First-principles data

In2Ga3P3As2 [Cm] | r2SCAN | lattice constant a: 6.996 Å | lattice constant b: 4.040 Å | lattice constant c: 16.74 Å
Hf₄C₂AsTe [P6̄m2] | r2SCAN | lattice constant a: 3.473 Å | lattice constant c: 12.75 Å | density: 11.72 g/cm³ | mean distance to the nearest neighbour: 2.456 Å | shortest distance between two atoms: 2.325 Å
TaNb₄Si₃ [C2/c] | r2SCAN | lattice constant a: 11.24 Å | lattice constant b: 10.02 Å | lattice constant c: 5.092 Å
NbV2Al [Fm-3m] | PBEsol | lattice constant a: 6.186 Å
H₄MnPO₅F [P1̄], point defect Fe(Mn), 1 in 4 | r2SCAN+rVV10 | lattice constant a: 5.419 Å | lattice constant b: 5.624 Å | lattice constant c: 7.860 Å | mean distance from the doped site to its 6 nearest neighbours: 2.127 Å | change in volume per atom: -0.980 %
YAgSn₂S₄ [P2/m] | r2SCAN | lattice constant a: 6.849 Å | lattice constant b: 4.021 Å | lattice constant c: 7.111 Å | density: 5.048 g/cm³ | mean distance to the nearest neighbour: 2.803 Å | β of the conventional cell: 109.2 °
TiMo₂RuN₄ [P3̄m1], point defect C(N) (next to 3 Mo and 3 Ti), 1 in 16 | r2SCAN | lattice constant a: 2.871 Å | lattice constant c: 11.10 Å | mean distance from the doped site to its 6 nearest neighbours: 2.161 Å | change in volume per atom: 0.390 %
Sc₄NS [C2/m] | r2SCAN | lattice constant a: 10.97 Å | lattice constant b: 3.381 Å | lattice constant c: 6.047 Å
In₂SiO₅ [P1̄] | HSE06 | lattice constant a: 6.288 Å | lattice constant b: 7.692 Å | lattice constant c: 8.612 Å
VFeSb [P6₃/mmc] | PBEsol | lattice constant a: 4.337 Å | lattice constant c: 5.197 Å | density: 8.965 g/cm³ | mean distance to the nearest neighbour: 2.536 Å | shortest distance between two atoms: 2.504 Å
ordered ZnS₀.₂Te₀.₈ [Cm], point defect P(Te) (site 2 of 2), 1 in 12 | r2SCAN | lattice constant a: 7.220 Å | lattice constant b: 20.97 Å | lattice constant c: 4.175 Å | mean distance from the doped site to its 4 nearest neighbours: 2.314 Å | change in volume per atom: -2.621 %
TiPt₃S₃Se₅ [Cm] | r2SCAN+D3(BJ) | lattice constant a: 23.03 Å | lattice constant b: 3.607 Å | lattice constant c: 6.140 Å | density: 7.519 g/cm³ | mean distance to the nearest neighbour: 2.432 Å | β of the conventional cell: 103.2 °